DFT results

crystal, symmetry, case, functional, remark, result
alpha-quartz SiO₂, -, V_{O}–C_{O}, hybrid DFT (HSE06), the host may rearrange around C_O–v_O(+4); C_O–v_O(+4) may not be converged; shallow levels aren't counted, most positive stable charge state 4 e
monoclinic ZrO₂, -, Nb_{Zr}–Hf_{Zr}, hybrid DFT (HSE06), shallow levels aren't counted, most positive stable charge state 1 e; lowest stable charge state -1 e
Si, -, Fᵢ, hybrid DFT (HSE06), shallow levels aren't counted, most positive stable charge state 1 e; lowest stable charge state -1 e
zinc-blende SiC, -, V_{Si}–O_{C}, hybrid DFT (HSE06), shallow levels aren't counted, most positive stable charge state 1 e; lowest stable charge state -1 e
HfZrO4, Pc, "Sr on Hf's site next to a vacancy of O, an ordered alloy", hybrid DFT (HSE06), the host may rearrange around Sr_Hf–v_O(+2); shallow levels aren't counted, most positive stable charge state 2 e
Ga1 N1, -, P_{N}–Be_{Ga}, hybrid DFT (HSE06), Be_Ga–P_N(+5) can rearrange into a lower defect; Be_Ga–P_N(+5) has rearranged away from the named sites; Be_Ga–P_N(+5) may not be converged; Be_Ga–P_N can rearrange into a lower defect; shallow levels aren't counted, most positive stable charge state 5 e
monoclinic HfO₂, P2₁/c, Cuᵢ–Sc_{Hf}, hybrid DFT (HSE06), shallow levels aren't counted, most positive stable charge state 2 e; lowest stable charge state -2 e
beta-Ga2O3, C2/m, N on O's site next to a vacancy of O, hybrid DFT (HSE06), shallow levels aren't counted, most positive stable charge state 3 e; lowest stable charge state -1 e
Se1 Zn1, -, Hᵢ–Hᵢ, hybrid DFT (HSE06), shallow levels aren't counted, most positive stable charge state 2 e; lowest stable charge state 0 e
diamond (C), -, Hᵢ–Sn_{C}, hybrid DFT (HSE06), shallow levels aren't counted, most positive stable charge state 1 e; lowest stable charge state -1 e
bixbyite In₂O₃, -, Mg_{In}–C_{O}, hybrid DFT (HSE06), C_O–Mg_In(+5) may not be converged; shallow levels aren't counted, most positive stable charge state 5 e
alpha-quartz GeO2, P3121, P on Ge's site, hybrid DFT (HSE06), shallow levels aren't counted, most positive stable charge state 1 e
2H-MoS2, P63/mmc, F on S's site next to Ta on Mo's site, hybrid DFT (HSE06), shallow levels aren't counted, most positive stable charge state 0 e; lowest stable charge state -1 e
Al1 N1, -, Si_{Al}–S_{N}, hybrid DFT (HSE06), shallow levels aren't counted, most positive stable charge state 2 e; lowest stable charge state 0 e
MgO, Fm-3m, Al on Mg's site next to Ti on Mg's site, hybrid DFT (HSE06), shallow levels aren't counted, most positive stable charge state 3 e; lowest stable charge state 0 e
monoclinic Ga1 In1 O4 Zn1, P2/m, "Hᵢ–N_{O}, an ordered alloy", hybrid DFT (HSE06), N_O–H_i(+5) may not be converged; shallow levels aren't counted, most positive stable charge state 5 e
zinc-blende Si₀.₅Ge₀.₅, F4̄3m, "Hᵢ–Sb_{Si}, an ordered alloy", hybrid DFT (HSE06), Sb_Si–H_i can rearrange into a lower defect; shallow levels aren't counted, most positive stable charge state 2 e
In1 P1, -, O_{P}–N_{P}, hybrid DFT (HSE06), shallow levels aren't counted, most positive stable charge state 1 e; lowest stable charge state -1 e
c-BN, -, Hᵢ–Si_{B}, hybrid DFT (HSE06), shallow levels aren't counted, most positive stable charge state 2 e; lowest stable charge state 0 e